TiHf₃O₈ (space group Pm, no. 6), La replacing Hf (site 3 of 3), site fraction 1/12 by HSE => lattice parameter a 5.560 Å, lattice parameter b 3.520 Å, cell parameter along the c axis 6.475 Å, average distance from the dopant site to its 9 nearest neighbors 2.503 Å, relative change in volume per atom 8.526 %